WC gives a neutral antimony vacancy (site 1 of 2) in Al6PAs3Sb2 in Pm (24-atom cell, from the pure elements) (remark: doubtful: it includes the strain energy of another functional's geometry) an E_f of 3.2 eV.

r2SCAN predicts that the (110) surface of MgAu7Al2 in I4/mmm (6.4 Å film) has a WF of 4.7 eV.

PBEsol gives Pd6AuIn5 (001) in Immm (13.6 Å film) a computed bandgap energy of 0.0 eV.

BLYP predicts that Y3Sb2Te (11-20) in P-3m1 (8.6 Å film) (remark: doubtful) has a WF of 2.9 eV.

r2SCAN predicts that Cu3AgBi2O6 in P21/c has a compression modulus of 104 GPa.

MACE-MPA-0 (machine-learned potential) gives a neutral indium antisite on the copper site (site 1 of 2) in Cu6InGa in P-6m2 (24-atom cell, from the pure elements) an E_f of 0.8 eV.

rVV10 predicts that Cu2HfSe3 in P21/m has a shear modulus (VRH average) of 16.70 GPa, a Hill-averaged Young's modulus of 43.05 GPa and a polycrystalline Poisson's ratio ν (Hill average) of 0.289.

HSE06 gives Zn substituting for Sn in L12 Ni3Sn in Pm-3m (1 in 8) a density of states within about 0.4 eV of the Fermi energy of 0.620 states/eV per atom.

HSE06 predicts that CsAlTe2 in C2 has a computed widest DOS gap near the Fermi level EF of 2.965 eV and a computed HOMO-LUMO gap of 2.965 eV.

optB88-vdW predicts that Zn substituting for Pt in RhPt3Al4 in R3 (1 in 12) (remark: doubtful: it includes the strain energy of another functional's geometry) has a ΔE_sub of 1.2 eV.

r2SCAN gives TaVO5 (100) in P4/n (13.6 Å film) a CBM depth below vacuum of 5.6 eV.

r2SCAN+SOC gives the (110) surface of Ta2WMo3N4 in P4mm (6.4 Å film) a WF of 3.6 eV.